Simulation summary

Q: What does HSE give for ordered GaP₀.₈Sb₀.₂ (R3m, no. 160)?
A: The calculated band gap is 0.64 eV.

Q: What does HISS give for InGe (P4/mmm)?
A: The calculated band gap is 0.00 eV.

Q: What does HISS give for CaCu₄P₂ (R3̄m, no. 166) (+1% biaxial strain in the (0001) plane, other dimensions held)?
A: The calculated band gap is 0.00 eV.

Task: estimate the LDA result for TiPt2S2Se4 (P3m1) (-1% biaxial strain in the (0001) plane).
Answer: calculated band gap 0.00 eV

Task: estimate the HSE03 result for Pd₅In₇ (I4mm, no. 107).
Answer: calculated band gap 0.00 eV

Q: What does GGA-PBEsol give for YLuTa₂O₈ (C2, no. 5)?
A: The calculated band gap is 4.02 eV.

Q: What does HSE06+D3(BJ) give for SbSeBr (antimony selenobromide) (Cmc2₁, no. 36)?
A: The calculated band gap is 1.38 eV.
Experimentally, SbSeBr (SbSI type, Pnma) has a band gap of 1.84 eV.

Q: What does GGA-PBEsol give for RhPtAl2 (Pmmm)?
A: The calculated band gap is 0.00 eV.